DFT results

| compound | case | method | remark | energy barrier for the surface reaction from the adsorbed initial state [eV] |
|---|---|---|---|---|
| the reaction RhCp(CO)2* → Rh(CO)2* + (Cp)* on Rh(211) precovered with 7.9 O per nm² | 1.78 nm² cell | rev-vdW-DF2 | this method missed its lab check on clean surfaces' barriers; the layer rearranges into a higher form than its reference, and a lower one may exist; an adsorbate's ring lies on the surface, and has nearly left its metal | 0.60 |